DFT results

Crystal & Method & Remark & Thermochemical threshold at 0 K [eV] \\
\hline
gas-phase dissociative ionization e⁻ + GeCl2(OMe) → GeCl(OMe)⁺ + Cl + 2 e⁻ & r²SCAN-D4//ωB97X-D3(BJ) & not checked against measurements & 11.50 \\